Fe3Al2Pb (P-6m2, #187) was studied in MACE-MPA-0 (machine-learned potential), where its bulk elastic modulus equals 95 GPa.
Within DFT-PBEsol, CsKAgAs (Ama2, #40) is found to have a bulk elastic modulus of 20 GPa.
RuCu2 (Immm, #71) was studied in MACE-MPA-0 (machine-learned potential), where its bulk elastic modulus equals 193 GPa.
Ta2Nb (P4/nmm, #129) was studied in DFT-PBEsol, where its bulk elastic modulus equals 199 GPa.
alpha-cristobalite-like carbon dioxide (P41212, #92) was studied in PET-OMAD-S (machine-learned potential), where its bulk elastic modulus equals 133 GPa. In the lab, CO2 (I, Pa-3) shows a bulk modulus of 6.1 GPa.
Within DFT-PBEsol, Au3Al2RhS6 (C2/m, #12) is found to have a bulk elastic modulus of 95 GPa.
ordered YAs0.2Sb0.8 (I4/mmm, #139) was studied in DFT-PBEsol, where its bulk elastic modulus equals 68 GPa.
Within DFT-PBEsol, Ti6Rh2Mn3Co (I4mm, #107) is found to have a bulk elastic modulus of 206 GPa.
YZrZn2 (P4/mmm) was studied in SevenNet-0 (machine-learned potential), where its bulk elastic modulus equals 78 GPa.
La2AsTe (P4/mmm, #123) was studied in PET-OMat-S (machine-learned potential), where its bulk elastic modulus equals 61 GPa.
Within DFT-PBEsol, CsZnTlF4 (I4mm, #107) is found to have a bulk elastic modulus of 31 GPa.
Within DFT-PBEsol, CdSiBr6 (R-3, #148) is found to have a bulk elastic modulus of 27 GPa.
Within HISS, CaTiIr2Ge (I-4m2, #119) is found to have a bulk elastic modulus of 153 GPa.
sodium tetrachloromercurate(II) (Cmmm, #65) was studied in PET-OMAD-S+D3(BJ) (machine-learned potential), where its bulk elastic modulus equals 19 GPa.
Within DFT-PBEsol, BaP2O6 (P-31m) is found to have a bulk elastic modulus of 145 GPa.
W2V2CN3 (Cmmm) was studied in DFT-PBEsol, where its bulk elastic modulus equals 354 GPa.
Within PET-OMAD-S (machine-learned potential), BeCdGe2As4 (I-4, #82) is found to have a bulk elastic modulus of 64 GPa.
Within MACE-MPA-0 (machine-learned potential), MgCr2SnO6 (R3) is found to have a bulk elastic modulus of 183 GPa.
Ca4La3YZn4 (Cm, #8) was studied in DFT-PBEsol (remark: doubtful: it relaxed to a cell whose proportions differ from the given one's by over 8%), where its bulk elastic modulus equals 33 GPa.
Within DFT-PBEsol, In2Au4SbBi (Fmmm, #69) is found to have a bulk elastic modulus of 82 GPa.
GaAl3As2PSb (Pm) was studied in DFT-PBEsol, where its bulk elastic modulus equals 68 GPa.
Hf3VAl2C2 (P3m1, #156) was studied in hybrid DFT (HSE06), where its bulk elastic modulus equals 143 GPa.
Within PET-OMAD-S (machine-learned potential), ordered Mg0.2Zn0.8Se0.8Te0.2 (Cm, #8) is found to have a bulk elastic modulus of 55 GPa.
ZrAgZn2 (F-43m, #216) was studied in hybrid DFT (HSE06), where its bulk elastic modulus equals 107 GPa.